First-principles data

Compound  System  Method  Remark  Shortest bond length Rh-Rh [Å]  Longest bond length Rh-Rh [Å]  Bond length Rh-C (to the adsorbate) [Å]  Bond length Rh-Mg (to the adsorbate) [Å]
uncovered (111) face of rhodium  surface Rh atom (bonded to 9 Rh, and to C and Mg of the adsorbate; 0.2 Å above the adsorbate-free surface's top heavy atom) beside intact adsorbed MgCp2, coverage 1.01 per nm²  r2SCAN+rVV10  partly dissociated, with a bond stretched by over 18%; at best metastable, as a reacted form is lower  2.66  2.78  2.36  2.73